Compound & Symmetry & Method & Cohesive energy per unit volume from diffusion Monte Carlo [eV/Å³] \\
\hline
ScAlO$_{3}$ perovskite & Pnma & derived from r2SCAN and from diffusion Monte Carlo on cohesion (with LDA's fixed nodes) & 0.735 \\
Be4SiN4 & Pmma & derived from r2SCAN and from diffusion Monte Carlo on cohesion (with LDA's fixed nodes) & 0.737 \\
B$_{46}$C$_{13}$ & P1 & derived from r2SCAN and from diffusion Monte Carlo on cohesion (with LDA's fixed nodes) & 0.911 \\
Mg$_{2}$Zr$_{5}$O$_{12}$ & P-1 & derived from r2SCAN and from diffusion Monte Carlo on cohesion (with LDA's fixed nodes) & 0.599 \\
SiB2O5 & Pbam & derived from r2SCAN and from diffusion Monte Carlo on cohesion (with LDA's fixed nodes) & 0.854 \\